Calculated properties

Compound	System	Method	Remark	Result
interstitial N at the metastable form of the coincidence interface of RuAl(110) with O-terminated α-quartz SiO2(0001)	one solute atom per 1.26 nm², matched at 10:6 surface cells, rotated by 0°, SiO2 strained by 1.1% and -1%	PBEsol	not checked against measurements; an idealized interface, with no sites tried inside the SiO2; the partner has distorted; the clean interface may be only metastable; the interface was relaxed in a higher electronic state	minimum segregation energy over all sites, referenced to an interstitial site in bulk RuAl (negative = attractive) -1.71 eV
RuAl(110)/TiN(111) CSL heterointerface (N-terminated TiN) with interstitial B	one solute atom per 1.64 nm², matched at 13:21 surface cells, rotated by 11.3°, TiN strained by 1.7% and -1.2%	RPBE	not checked against measurements; an idealized interface, with no sites tried inside the TiN	minimum segregation energy over all sites, referenced to an interstitial site in bulk RuAl (negative = attractive) -0.88 eV
interstitial H at the Σ7 (321)[-111] symmetric tilt grain boundary in CsCl-type RuAl	most stable interstitial site, one solute atom per 1.00 nm²	r2SCAN	not checked against measurements	ΔE_seg (bulk interstitial reference in RuAl, negative = segregation favored) -0.45 eV
interstitial N at the RuAl(110)/Ta-terminated WC-type TaN(0001) interface	one solute atom per 1.51 nm², matched at 6:10 surface cells, rotated by 24.7°, TaN strained by 1.6% and -0.5%	r2SCAN	not checked against measurements; an idealized interface, with no sites tried inside the TaN	minimum segregation energy over all sites, referenced to an interstitial site in bulk RuAl (negative = attractive) -1.54 eV